Simulation summary

With PBE0@PBE, we obtain for the (11-20) face of rhombohedral K4ZnAs2 in R-3m, No. 166 (t_film = 8.5 Å) an electron affinity of 2.16 eV.
With r2SCAN+rVV10, we obtain for the (010) surface of Zn4S3Se in Cm (9.8 Å film) an electron affinity of 3.62 eV.
With r2SCAN+D4, we obtain for a nanosheet of monoclinic ordered Bi2Se0.5S2.5 in Pm, No. 6 (2 monolayers) (remark: doubtful) an electron affinity of 5.07 eV.
Calculations on a nanosheet of rhombohedral ordered GaTe0.5Se0.5 in R3m, No. 160 (1 layer thick) with optB86b-vdW (remark: doubtful) yield an electron affinity of 4.01 eV.
With BLYP, we obtain for the (11-20) face of trigonal Ga3PAsSb in P3m1, No. 156 (t_film = 4.1 Å) an electron affinity of 3.26 eV.
With HSE06 hybrid DFT, we obtain for a (001) surface slab of calcium oxide (CaO) (about 14 Å thick, with strontium in place of the outermost calcium) an electron affinity of 1.08 eV.
With DFT (PBEsol), we obtain for the (0001) face of ilmenite-type zinc metatitanate in R-3, No. 148 (t_film = 18.4 Å) an electron affinity of 3.38 eV.
Calculations on a nanosheet of rhombohedral InGaSSe in R3m, No. 160 (2 monolayers) with rSCAN (remark: doubtful) yield an electron affinity of 4.89 eV.
With PBE0@PBE, we obtain for a nanosheet of ordered Sb2Se0.5S2.5 an electron affinity of 4.74 eV.
Measurements on BN (cubic, F-43m) find an electron affinity of -0.3 eV. Calculations on a sheet of BN in Fmm2 (3 layers) with r2SCAN meta-GGA yield an electron affinity of 1.55 eV.
With DFT (PBE), we obtain for the (110) face of tetragonal niobium nitride (NbN) in I4_1md, No. 109 (t_film = 6.2 Å) an electron affinity of 2.79 eV.
Calculations on Cd-site Tl in a sheet of cadmium iodide (CdI2) (site fraction 1/12) with rSCAN yield an electron affinity of 5.91 eV.
As measured, Bi2Te3 (R-3m) has an electron affinity of 5.2 eV. With DFT-LDA, we obtain for a nanosheet of rhombohedral bismuth telluride in R-3m, No. 166 (2 monolayers) an electron affinity of 4.79 eV.
With WC, we obtain for a (110) surface slab of thallium iodide (TlI) (about 15 Å thick, with potassium in place of the outermost thallium) an electron affinity of 3.16 eV.
With PBE0@PBE, we obtain for a sheet of AlIn3Se4 in P1 (2 layers) (remark: doubtful) an electron affinity of 3.28 eV.
With DFT (PBE), we obtain for a sheet of AlB3N4 an electron affinity of 1.51 eV.
Calculations on the (11-20) surface of InGaAs2 in P3m1 (4.1 Å film) with r2SCAN meta-GGA yield an electron affinity of 3.64 eV.
Calculations on the (110) face of cubic NaTlGeF6 in F-43m, No. 216 (t_film = 11.7 Å) with DFT (PBEsol) yield an electron affinity of 2.37 eV.
With HSE06 hybrid DFT, we obtain for a neutral S vacancy defect (3-fold site) in a sheet of Cd2SbPS6 (periodic cell with 30 atoms) (remark: doubtful) an electron affinity of 4.06 eV.
Experiment gives GeTe (R3m) an electron affinity of 4.2 eV (2e+20 carriers per cm³, from Al-Al2O3-GeTe junction, tunnelling). Calculations on the (11-20) surface of alpha-GeTe in R3m (6.2 Å film) with DFT (PBE) yield an electron affinity of 4.10 eV.
Calculations on the (100) face of monoclinic barium selenite (BaSeO3) in P2_1/m, No. 11 (t_film = 8.9 Å) with PBE0@PBE yield an electron affinity of 0.48 eV.
Calculations on the (100) surface of MgZn3O4 in Imm2 (8.6 Å film) with DFT (PBEsol) yield an electron affinity of 4.13 eV.
Calculations on the (110) face of tetragonal thorium silicate (ThSiO4) in I4_1/amd, No. 141 (t_film = 7.6 Å) with DFT (PBEsol) yield an electron affinity of 2.90 eV.
Calculations on a (0001) surface slab of alumina (Al2O3) (about 11 Å thick, with indium in place of the outermost aluminum) with DFT (PBE) yield an electron affinity of 2.44 eV.
With HSE06@PBE, we obtain for a nanosheet of rhombohedral ordered InSe0.5S0.5 in R3m, No. 160 (4 monolayers) (remark: doubtful) an electron affinity of 4.99 eV.
In experiments on SnS2 (P-3m1), the electron affinity is 4.2 eV. Calculations on a nanosheet of 4H-tin disulfide (2 monolayers) with r2SCAN+D3(BJ) yield an electron affinity of 5.21 eV.
With r2SCAN meta-GGA, we obtain for the (11-20) face of trigonal Al4N3P in P3m1, No. 156 (t_film = 4.9 Å) an electron affinity of 3.37 eV.
With r2SCAN+rVV10, we obtain for a nanosheet of rhombohedral indium monotelluride (InTe) in R3m, No. 160 (1 layer thick) an electron affinity of 3.75 eV.
Calculations on a nanosheet of In2GaSe3 with DFT (PBEsol) (remark: doubtful) yield an electron affinity of 4.52 eV.
With DFT (PBEsol), we obtain for the (11-20) surface of GaAlP2 in R3m (5.8 Å film) an electron affinity of 5.18 eV.
With PBEsol+D3, we obtain for the (010) face of monoclinic MgCd2ZnS4 in Cm, No. 8 (t_film = 6.0 Å) an electron affinity of 3.54 eV.
Calculations on the (11-20) face of trigonal Al3NPAs in P3m1, No. 156 (t_film = 7.3 Å) with LAK yield an electron affinity of 3.64 eV.